Calculated properties

Crystal & Space group & Case & lab value & Method & Remark & Result \\
\hline
Mg$_2$ScSn$_3$ & Cmmm, orthorhombic & - & - & LDA & - & volume per atom 21.7 Å³/atom \\
I$_6$InNa$_2$Y & R3, rhombohedral & mercury substitutional on sodium (site 2 of 2), 1 out of 6 & - & HSE06 & - & lattice parameter along the a axis 8.106 angstrom; cell length c 22.37 angstrom; average distance from the dopant site to its 6 nearest neighbors 3.364 angstrom; ΔV/V (per-atom volumes) 0.545 % \\
HfTi2Al4 & I4/mmm & (101) surface, 8.3 Å film & - & LDA & - & calculated energy band gap 0.00 eV \\
BeMgP$_4$PbSn & I$\bar{4}$, tetragonal & - & - & PBEsol & - & volume per atom 22.6 Å³/atom \\
(110)-oriented BaS$_3$V surface & C222$_1$, orthorhombic & 17.2 Å thick & - & r2SCAN & doubtful: the result may have an error that comes from the set-up or the analysis & E$_{vac}$ − E$_{VBM}$ 3.87 eV \\
B27 SiTi & - & - & - & r2SCAN & - & density of states N(E) averaged over approximately E$_F$ ± 0.2 eV 0.275 states/eV per atom \\
CoGeIrTi & I$\bar{4}$m2, tetragonal & - & - & PBEsol & - & bulk modulus B$_0$ 235 GPa \\
AlP$_2$Pt$_{10}$Ti & I4/mmm, tetragonal & - & - & r2SCAN & - & density of states N(E) averaged over approximately E$_F$ ± 0.4 eV 0.414 states/eV per atom; energy of mixing ΔE$_{mix}$ (reference states: TiPt$_5$P and AlPt$_5$P, both in space group P4/mmm) 1.200 meV/atom \\
A15 CoV$_3$ & - & copper substitutional on cobalt, 1 out of 8 & - & PBEsol & - & substitutional energy 1.07 eV \\
CaHfIr & P4/nmm, tetragonal & titanium substitutional on hafnium, 1 out of 8 & - & r2SCAN+SOC & - & density of states N(E) averaged over approximately E$_F$ ± 0.4 eV 0.846 states/eV per atom \\
AuCuHfIn & - & (110) surface slab, roughly 9 Å in thickness, outermost Cu sites occupied by Ag & - & LDA & - & density of states N(E) averaged over approximately E$_F$ ± 0.2 eV 0.465 states/eV per atom \\
O$_5$SiTiZn & Cc, monoclinic & aluminum substitutional on silicon, 1 out of 4 & - & r2SCAN+D3(BJ) & - & total spin magnetic moment of the cell 1 Bohr magnetons; highest spin magnetic moment among all atomic sites 0.707 Bohr magnetons \\
HfTa2Mn3 & P4/mmm & (110) surface, 4.3 Å film & - & r2SCAN & - & WF 4.46 eV \\
Co$_3$Fe$_4$Ni$_3$ & Pm, monoclinic & neutral nickel monovacancy (next to 4 Co, 6 Fe and 2 Ni), 40-atom supercell, elemental reference states & - & PBEsol & doubtful & ΔE$_f$ 2.14 eV \\
As$_2$CdGeRb & P$\bar{1}$, triclinic & neutral xenon interstitial defect, 40-site supercell & - & r2SCAN & - & calculated maximum gap around the Fermi energy 0.992 eV; calculated gap between the highest occupied and lowest unoccupied levels 0.992 eV \\
CoCu$_4$Pt & P$\bar{3}$m1, trigonal & - & - & r2SCAN & - & E$_{form}$ 0.02 eV atom⁻¹ \\
As$_3$SbY$_4$ & Cmmm, orthorhombic & neutral yttrium monovacancy (next to 5 As and 1 Sb), 32-site supercell & - & PBEsol & - & density of states N(E) averaged over approximately E$_F$ ± 0.4 eV 0.320 states/eV per atom \\
(110)-oriented Hf$_2$NiZr surface & P4/mmm, tetragonal & 8.9 Å thick & - & PET-OMat-S (machine-learned potential) & - & specific surface energy 1.44 J/m^2 \\
Ti3RhCo8 & P2/m & - & - & LDA & - & density of states N(E) averaged over approximately E$_F$ ± 0.4 eV 1.491 states/eV per atom; near-E$_F$ spin polarization -10.28 %; highest spin magnetic moment among all atomic sites 0.274 Bohr magnetons \\
(010)-oriented Ag$_2$InSr$_2$ surface & C2/c, monoclinic & 12.2 Å thick & - & HSE06 & doubtful: it includes the strain energy of another functional's geometry & specific surface energy 0.69 J/m^2 \\
C$_2$HfNTi$_2$ & P3m1, trigonal & neutral carbon monovacancy (next to 6 Ti), 54-site supercell & - & PBEsol & - & density of states N(E) averaged over approximately E$_F$ ± 0.4 eV 0.243 states/eV per atom \\
MoPtNi2 & I4/mmm & neutral Mo vacancy, 32-atom cell, from the pure elements & - & HSE06 & doubtful: it includes the strain energy of another functional's geometry & ΔE$_f$ 1.16 eV \\
Zn2Ge3O8 & - & (100) film, about 10 Å thick (on the ordered crystal's own axes), with Cd for the outermost Zn & - & HSE06 & - & calculated energy band gap 3.40 eV \\
lonsdaleite (C) & P63/mmc & - & C (diamond, Fd-3m): electron mass 0.386 m_e (single crystal, conductivity, time-resolved cyclotron resonance) & TASK & - & m$_e$* 0.35 m_0 \\
Al$_3$Au$_8$La$_3$ & P$\bar{1}$, triclinic & neutral gold antisite on the aluminum site (8-fold site), 28-atom supercell, elemental reference states & - & r2SCAN & - & ΔE$_f$ 0.90 eV \\
Pd$_3$Se$_2$Tl$_2$ & R$\bar{3}$m, rhombohedral & neutral thallium monovacancy (8-fold site), 28-site supercell & - & r2SCAN & - & density of states N(E) averaged over approximately E$_F$ ± 0.4 eV 0.512 states/eV per atom \\
Heusler ScPd2Al & Fm-3m & Ga substituting for Al, 1 in 8 & - & PET-MAD-S 1.6 (machine-learned potential) & - & substitutional energy 0.32 eV \\
(110)-oriented Hf$_2$Nb$_2$Zn surface & I4/mmm, tetragonal & 9.4 Å thick & - & optPBE-vdW & - & WF 4.58 eV \\
Br$_6$CsNaPb$_2$ & R3, rhombohedral & neutral bromine monovacancy (site 2 of 2), 30-atom supercell, elemental reference states & - & r2SCAN & - & ΔE$_f$ 3.12 eV \\
Ni3V2O8 & Cmce & Fe substituting for Ni (site 2 of 2), 1 in 6 & - & r2SCAN & - & total spin magnetic moment of the cell 14 Bohr magnetons; highest spin magnetic moment among all atomic sites 3.563 Bohr magnetons \\
(010)-oriented Ba$_3$Ge$_2$Mg surface & Ibam, orthorhombic & 23.0 Å thick & - & r2SCAN & - & specific surface energy 0.43 J/m^2 \\
(100)-oriented Ba$_2$F$_2$Fe$_2$OSe$_2$ surface & I4/mmm, tetragonal & 6.2 Å thick & - & HSE06 & - & WF 2.99 eV \\